Computed values

Crystal; Symmetry; System; Functional; Remark; Result
V4CrRu; P4/mmm; -; DFT (r2SCAN); -; density of states within about 0.2 eV of the Fermi level 0.602 states/eV per atom
V3Te2Se2; C2/m; spins ferromagnetic; DFT (r2SCAN); doubtful: it relaxed to a cell whose proportions differ from the given one's by over 8%; energy of formation -0.81 eV/atom